trigonal Sc3N2 [P-3m1], substitutional carbon on the nitrogen site (C_{N}), site fraction 1/14 by hybrid DFT (HSE06) (remark: doubtful: it includes the strain energy of another functional's geometry) → substitution energy E_sub 2.2 eV
tetragonal Pt8Ti [I4/mmm], substitutional gold on the titanium site (Au_{Ti}), with 20% gold by HSE12s → DOS near E_F (about ±0.4 eV) 0.733 states/eV per atom